Calculated properties

Ta replacing C (Ta_C) in 4H-silicon carbide [P6_3mc] (4H phase, Ta displaced from the quasi-cubic C site into an interstitial-vacancy-like geometry, +3 charge state, 1×10²⁰ defects per cm³, without phonon-electron scattering, isotropic average) was studied in PBEsol (partly with r2SCAN force constants) + T-matrix and Boltzmann transport (remark: the same calculation in r2SCAN missed its lab check on dopants that give free carriers; from a small supercell, whose images affect the defect strongly), where its κ_lat at 300 K with the defects modeled as pure mass disorder equals 127 W/m·K.

Within PBEsol at r2SCAN's lattice, the complex formed by substitutional Si and substitutional N (Si_C–N_C) in diamond (carbon) (charge -1, Cs symmetry, local vibrational mode: the 2nd highest of 2) is found to have a vibrational frequency in the harmonic approximation of 1353 1/cm.

Within r2SCAN-D4//ωB97X-D3(BJ), gaseous MoCl5(SMe) (name: pentachloro(methanethiolato)molybdenum) (remark: not checked against measurements; this method's vertical and adiabatic electronic energies are in an impossible order, so at least one is poor) is found to have an AEA of 4.39 eV and a first VDE of the corresponding monoanion of 4.16 eV.

The reaction H2(g) + C2H5* → H* + C2H6(g) (exchange with a surface group; the molecule's H atom bonds to the surface group's C atom, and the rest of the molecule stays on the surface) at a surface Al atom on otherwise clean (10-10)-oriented AlN surface (neighbouring N capped by H, 1.23 nm² simulation cell) was studied in ωB97M-V//r2SCAN+rVV10 (remark: not checked against measurements), where its E_ads of the unreacted molecule (negative = bound) equals -0.28 eV, its energy of reaction between isolated reactants and isolated products equals -0.08 eV, its reaction energy from separated reactants to adsorbed products, before desorption equals -0.60 eV and its energy needed to release the adsorbed product into the gas phase equals 0.52 eV.

Within r²SCAN, an O atom (of a hydroxyl; neighbours Ga at 1.90 Å (which has 4 O), In at 2.27 Å (6 O), In at 2.60 Å (6 O); H at 0.973 Å; 0.97 Å from the defect) at interstitial H (charge -1; as a hydroxyl; nearest metals Ga at 2.5 Å, In at 2.7 Å, In at 3.0 Å, Ga at 3.1 Å and Zn at 3.1 Å) in non-crystalline In–Ga–Zn oxide with [In]:[Ga]:[Zn] = 1:2:1 (remark: not checked against measurements; a learned potential made the glass; it may ionize in a larger cell; metals trap two of the electrons, and in HSE06 such forms are almost never as stable as charge +1; without the cell's charged background, about 0.2 eV higher per unit of positive charge; with the core hole its sign may differ) is found to have an O 1s binding energy shift in the initial-state approximation, relative to the O mean in the pristine film of 1.12 eV and an initial-state O 1s core-level shift (CLS) from the same atom's binding energy in the pristine structure of 1.79 eV.

Within B3LYP-D4/C-PCM, the second transition state of water-phase Si-N scission in the silicon nitride model SiH(OH)2-NHSiH3 by a HF/HCl etchant (3 further explicit waters, etchant at 1 mol/L, its parts already together, associative path; at this point: Si-N breaks) is found to have an interatomic distance r(Si-N) for the bond to the departing group of 3.090 angstrom and an imaginary frequency magnitude of 89 1/cm.

An In atom (bonded to 6 O at 2.11 to 2.49 Å) in indium zinc oxide (amorphous, 5 In per 1 Zn) (melt-quench model no. 5, without defects) was studied in LAK on r2SCAN geometries (remark: such values missed their lab check, which had only other elements; a learned potential made the glass), where its indium-115 quadrupolar coupling C_Q equals 195 MHz.

a single In adatom on bare WC(0001), ending in W was studied in rev-vdW-DF2 (remark: the same calculation in r2SCAN+rVV10 missed its lab check on metal adatoms), where its atomic adsorption energy with respect to the isolated atom (negative means binding) equals -2.772 eV.

An N atom (in C8H24N4Ta; bonded to 2 C and Ta; one of 2 alike) of the adsorbed product of the step O-H* + Ta(NMe2)5 → O-Ta(NMe2)4* + HNMe2 on surface-hydroxylated m-ZrO2(001) (7.5 OH_br/nm²) (coverage = 0.93/nm2) was studied in r2SCAN ΔSCF on r2SCAN+rVV10 geometries (remark: its lab check passed, but had no case like this; the product may have lower forms), where its EB(N 1s) (adsorbate-free surface E_vac = 0, calibrated to one experimental line) equals 402.75 eV.

Within TASK on r2SCAN geometries, MgZnO2(Pmc21):Si_Zn 6.25%, 1.3×10²¹ cm⁻³ (non-SOC calculation, ordered alloy host at its undoped r2SCAN lattice constants, periodic neutral impurity array) (remark: the same calculation in HSE06 missed its lab check) is found to have a Fermi level position with respect to the valence band edge (EF − Ev) of 5.015 eV, an energy upshift ΔE of the fundamental absorption edge of 1.260 eV, an optical effective mass of electrons m*_opt of 0.605 m_e and an unscreened plasma frequency of 2.46 eV.

Vacancy-assisted W migration in hafnium carbide [Fm-3m] (replacing hafnium, with a hafnium-site vacancy as its partner) was studied in HSE06 on r2SCAN geometries (remark: not checked against measurements; a lower path may be missing; a hybrid on so coarse a k-mesh is unreliable in a metal; activation energies built on it missed their lab check), where its migration barrier in all three dimensions equals 6.54 eV and its maximum saddle-point energy of the dopant-moving jumps, with the lowest dopant–vacancy pair as zero equals 6.54 eV.

An O atom (bonded to 4 Al at 1.79 to 2.27 Å; 3.5 Å from the defect's centre; 3.5 Å into the amorphous Al2O3 from the electrode's outer plane) at N on O's site (1.0 Å outside the electrode's outer plane) in a stack of amorphous Al2O3 between Mo(110) electrodes with 6.2 more O per nm² was studied in r²SCAN (remark: one small model of the interface; the stack has a lower, rebuilt form; includes a wider rearrangement of the stack; atoms move off their sites), where its O Bader charge (ground state) equals -1.74 e and its screening charge (electrons gained) on the core-hole atom in bands within roughly 1 eV of EF equals 0.00.

Within RPBE//r2SCAN+rVV10, the reaction Ge-H* + BCl3 → Ge-Cl* + BHCl2 (ligand's swap with surface hydrogen) on H-covered Ge(100)-(2×1) at 1 ML (one H per dimer atom) (1.28 nm² surface cell) (remark: not checked against measurements) is found to have an activation barrier from the adsorbed state of 0.41 eV, a TS energy vs. separated reactants of 0.91 eV, a barrier for the back reaction of the adsorbed products of 0.38 eV and an overall activation energy, largest rise from any state to a later one, with desorption included of 0.91 eV.

fluorine substituting for oxygen in amorphous indium zinc oxide with In:Zn = 1:3 was studied in HSE06 (remark: a learned potential made the glass; not checked against measurements; some sites trap no further electrons; some of its traps are shallow in r2SCAN, and may ionise in a larger cell), where its standard deviation of the (+1/-1) charge transition level over sites equals 0.38 eV.

The complex formed by C replacing O and C replacing O (C_O–C_O) in α-alumina (charge 0, spin 1, about C1 symmetry, nucleus: Al with 5 O at 1.86 to 2.01 Å and 1 C at 1.98 Å, 1.98 Å from the atom with the most spin, mean of 2 alike) was studied in r2SCAN on HSE06 geometries, where its ²⁷Al CQ equals -7.33 MHz and its integrated spin magnetization in the atom's Voronoi volume equals 0.066 electrons.

Within r2SCAN+rVV10, a shorted capacitor of polar (Pca21) Hf0.5Zr0.5O2 (001) on Ti-ended TiN(111) and under RuAl(110) (8 cation planes thick, ordered alloy, rock-salt TiN and CsCl-type RuAl strained to fit the film, abrupt single-domain model, polarization counted from cubic fluorite, polarized away from the top interface) (remark: the same calculation in HSE06 missed its lab check; the film became distorted at an interface) is found to have an electron barrier Φe at the interface with negative bound polarization charge of 1.52 eV, a φBn at the interface where P points from the film into the electrode of 0.37 eV, a hole barrier height for polarization directed away from the interface of 3.05 eV and a p-type Schottky barrier with polarisation pointing towards the interface of 4.19 eV.

N2H4* → NH2NH* + H* on Ir(211) precovered with 9.1 NH/nm² (surface cell area 1.09 nm²) was studied in rev-vdW-DF2 (remark: the layer rearranges into a higher form than its reference, and a lower one may exist), where its length of the breaking N-H bond in the transition state equals 1.71 angstrom, its imaginary frequency of the transition state (magnitude, rigid slab) equals 626 1/cm, its transition-state net Bader charge of the adsorbate equals -0.03 e and its ΔE_ZPE‡ for the forward reaction equals -0.26 eV.

The ligand transfer F* + GeCl4 → Cl* + GeFCl3, which hands Cl to a top Ga atom (originally bonded to 3 F and 2 O) on surface-fluorinated β-Ga2O3(010), 11.6 F nm⁻² (1.37 nm² surface cell) was studied in ωB97M-V//r2SCAN+rVV10 (remark: not checked against measurements; the surface is metastable, as it has a lower form), where its energy of the deepest well located, relative to the separated reactants equals -1.33 eV.

a shorted capacitor of polar (Pca21) Hf0.5Zr0.5O2 (001) between O-ended IrO2(100) electrodes (8 cation planes thick, ordered alloy, rutile IrO2 strained to fit the film, abrupt single-domain model, polarization counted from cubic fluorite, with 1 O added for each outermost cation at its top interface, polarized away from the top interface) was studied in RPBE on r2SCAN+rVV10 geometries (remark: the same calculation in HSE06 missed its lab check; the film became distorted at an interface), where its electron barrier Φe at the interface with negative bound polarization charge equals 3.46 eV, its φBn at the interface where P points from the film into the electrode equals 1.56 eV, its hole barrier height for polarization directed away from the interface equals 0.71 eV and its p-type Schottky barrier with polarisation pointing towards the interface equals 2.60 eV.

one yttrium atom on an unsupported 1T-phase SnS2 monolayer with one sulfur vacancy on the upper side was studied in rev-vdW-DF2 on r2SCAN+rVV10 geometries (remark: the same calculation in r2SCAN+rVV10 missed its lab check; a lower state that displaces an atom of the sheet isn't counted), where its depth of the deepest binding site below the free-atom energy (positive if bound) equals 6.71 eV and its energy of the lowest-energy site referenced to the adatom on the pristine sheet equals -0.69 eV.

polar orthorhombic (Pca21) ZrO2 with Sc on 6.25% of the cation sites and H on 3.12% of the anion sites (cell and ions relaxed to zero stress, single Zr30Sc2O62H2 SQS cell) was studied in LDA (remark: not checked against measurements), where its one third of the trace of the optical dielectric tensor equals 5.50.

Within rev-vdW-DF2//r2SCAN+rVV10, GaEt3 adsorbed on bare Cu2O(111) (coverage 0.81 per nm², reacted: split into GaC4H10 (on O) and CuC2H5O (with CuO from the surface, unbound), 1 Ga-C bond opened) (remark: not checked against measurements; other products may be lower) is found to have an energy of reactive adsorption from the gas phase, negative for exothermic adsorption of -2.51 eV.

Within r2SCAN+rVV10, polar orthorhombic (Pca21) Hf0.5Zr0.5O2 with Al on 6.25% of the cation sites and Cl on 3.12% of the anion sites (at zero stress, single quasirandom Hf15Zr15Al2O62Cl2 supercell without domain walls, tensor axes: 1 long axis, 3 along P (P = 0 in fluorite)) is found to have a clamped-ion contribution to the piezoelectric constant e33 of 0.56 C/m², an ionic contribution to the piezoelectric coefficient e33 of -2.46 C/m² and a clamped-ion elastic stiffness C33 of 431 GPa.

solid Cr(C7H5F3)(C7H5N) (C7H5F3 has SMILES FC(F)(F)c1ccccc1, C7H5N has SMILES N#Cc1ccccc1) (molecular crystal, space group P21/c, 4 formula units per primitive cell) was studied in r2SCAN+rVV10//rev-vdW-DF2 (remark: the same calculation in rev-vdW-DF2 missed its lab check on differences between like compounds; melting and decomposition are ignored), where its log₁₀[p_vap(25 °C)/Pa] equals -4.5, its log₁₀[p_vap(75 °C)/Pa] equals -1.6, its log₁₀[p_vap(125 °C)/Pa] equals 0.6, its log₁₀[p_vap(175 °C)/Pa] equals 2.3 and its sublimation point at 1 Torr equals 441 K.

Within r2SCAN+rVV10, the band of the symmetric Ti-O stretch of OH bonded to three Ti (mixed with the symmetric Ti-O stretch of O bonded to three Ti; the lower in wavenumber of 2 such; one mode per cell) on TiN(111):O (full layer at next-N sites) with H on 1 in 3 O (cell area 0.9 nm²) (remark: an idealized termination) is found to have an average bond length for the stretching mode of 2.130 angstrom, a bond-projected interatomic force constant in Cartesian coordinates of 3.4 eV/Å² and a participation of the named motion in the band of 79 %.

the aqueous cleavage of the Ge-Ge bond of Ge(OH)2-Ge on an edge of a ten-atom cage cut from germanium and capped with H, as on a (100) face (a cluster model of germanium) by HF2⁻ (3 further explicit waters, etchant at 1 mol/L, associative path) was studied in ωB97M-V/SMD//B3LYP-D4 (remark: this method missed its lab check; ωB97M-V's barriers for Ge and SiGe are far above those from measured etch rates), where its gas-phase electronic contribution to ΔG‡ at 25 °C equals -32.9 kJ/mol, its implicit solvation contribution to the free energy barrier at 25 °C equals 91.6 kJ/mol, its zero-point component ΔE_ZPE of the Gibbs activation energy at 25 °C equals -3.2 kJ/mol, its thermal enthalpy contribution to the Gibbs free energy of activation at 25 °C equals -1.6 kJ/mol and its −TΔS contribution to ΔG‡ at 25 °C equals 61.3 kJ/mol.

The reaction Ca* + 2 F* + H2(g) → Ca vacancy + CaHF(g) + HF(g) at a top Ca atom (originally bonded to 7 F) on (111) CaF2 surface (1.52 nm² surface cell) was studied in r2SCAN+rVV10 (remark: this method missed its lab check on which materials etch), where its overall reaction energy per atom removed equals 8.83 eV.

Within HSE06, the complex formed by a missing In atom and Mg replacing In (v_In–Mg_In) in bixbyite indium oxide [Ia-3] (In sites with 6 O ligands, mean bond length 2.18 Å, and 6 O ligands, mean bond length 2.19 Å, net spin moment 0 μB when the charge is -2 and 1 μB when it is -3, metastable geometry at charge -2) (remark: one charge is never the lowest (negative U); a lower electronic state was found; the pair isn't bound at some charges; one vibration describes it poorly; such values missed their lab check) is found to have a Huang–Rhys factor in charge state -2, starting from the geometry of charge state -3 of 44, a 1D effective phonon energy ħΩ, charge -2, -2/-3 CCD of 56 meV and a 1D effective phonon energy ħΩ, charge -3, -2/-3 CCD of 33 meV.

The band of the Si-O stretch of OH bonded to Hf and Si (one mode per cell) at the reacting site after the step O-H* + O-Hf(OH)3* → (O)2Hf(OH)2* + H2O (earlier: HfCl4 binds at O-H and loses Cl as HCl, then H2O replaces the grafted group's Cl with OH, releasing HCl (three times)) on amorphous SiO2 with 4.1 OH/nm² (cell area 1.5 nm²) was studied in r2SCAN+rVV10 (remark: one small patch, and a learned potential made the glass; the product may have lower forms), where its average bond length for the stretching mode equals 1.661 angstrom and its bond-projected interatomic force constant in Cartesian coordinates equals 20.5 eV/Å².

The etch step (*N)SiF3 + CH3F(g) → *N(CH3) + SiF4(g) (CH3F breaking the last Si-N back bond; once the site has reacted with 2 HF) on a-Si3N4 (4.3 F nm⁻², 4.3 NH nm⁻²) (initial d(Si-F) = 1.57, 1.58, 1.58 Å and d(Si-N) = 1.67 Å at the reacting Si, 1.67 Å bond broken, cell area 1.16 nm²) was studied in r2SCAN+rVV10 (remark: its edge-sharing tetrahedra may be unusually reactive; one patch of a glass that a learned potential made; one site of one small amorphous model; the surface is metastable, as it has a lower form), where its change in zero-point energy from isolated reactants to isolated products equals 0.02 eV.

Within rev-vdW-DF2, a pair of parallel-oriented MoSi2N4 septuple layers stacked AbBcBbA BcCaCcB from bottom to top (with -4% biaxial strain applied, stacking notation starts at the bottom, capitals mark anions) (remark: not checked against measurements) is found to have a valence band edge Ev relative to the vacuum above the top surface of -6.001 eV and a conduction-band minimum (CBM) measured from the upper-surface vacuum level of -3.389 eV.

Within r2SCAN+rVV10 + transition-state theory with a kT/h prefactor, an O vacancy near the interface of SiO2 on Si0.75Ge0.25(001) strained to Si (5.7 Å into the amorphous SiO2 from interface 1, total charge 0, reaction: Si-Si + HF → Si-F + H-Si) (remark: one path at one site in one model; the reactants have a lower arrangement; not checked against measurements) is found to have a lg(kf/s⁻¹), ZPE-corrected, at 125 °C of -0.7 and a lg(kf/s⁻¹), ZPE-corrected, at 400 °C of 5.1.